First-principles data

At the r2SCAN level, the (110) surface of CoV (space group #221) (slab thickness = 10.1 Å) (remark: doubtful) shows a calculated band gap of 0.00 eV.
At the GAM level, the (110) surface of ZrV4Ru5 (space group #123) (slab thickness = 8.4 Å) (remark: doubtful: it includes the strain energy of another functional's geometry) shows a surface energy of 2.73 J/m2.
At the rMS-RPBEl level, rhodium on the cobalt site (RhCo) in Heusler FeCo2Ge (space group #225) (1 of 16 replaced) shows a net spin moment of the cell of 47.52 μB and a largest spin moment on one atom of 3.071 μB.
At the N12 level, vanadium on the zinc site in spinel ZnGa2O4 (space group #227) (1 of 4 replaced) (remark: doubtful: the moment doesn't fit the electron count, so bands are partly filled on this k-mesh) shows a calculated widest gap near the Fermi level of 2.753 eV and a calculated gap between filled and empty levels of 0.000 eV.
At the HSE06 level, Y3Co (space group #62) shows a density of states within about 0.4 eV of the Fermi level of 0.811 states/eV per atom.
At the BLYP level, inverse Heusler Mn2CoAl (remark: doubtful) shows a largest spin moment on one atom of 2.341 μB.
At the PBEsol level, a neutral iridium-on-indium antisite (IrIn) in IrInO4 (space group #109) (supercell size: 24 atoms, reference: pure elements) shows a defect formation energy of 1.14 eV.
At the SCAN+rVV10 level, the (001) surface of YRuO4 (space group #14) (slab thickness = 10.8 Å) shows a work function of 4.67 eV.
At the r2SCAN level, Y substituting for Sc in Sc2IrAl (space group Fm-3m) (1 in 16) shows a substitution energy of 0.63 eV.
At the r²SCAN+SOC level, yttrium on the lanthanum site (YLa) in LaRh2PtB (space group #10) (1 of 6 replaced) (remark: doubtful: it includes the strain energy of another functional's geometry) shows a substitution energy of -0.51 eV.
According to HSE06, the (10-10) surface of Mo3Co3Al2 (space group #155) (slab thickness = 4.0 Å) has a work function of 4.19 eV.
At the PBEsol level, the (100) surface of CaTi2WO8 (space group C2/m) (3.5 Å film) shows an ionization energy of 4.92 eV.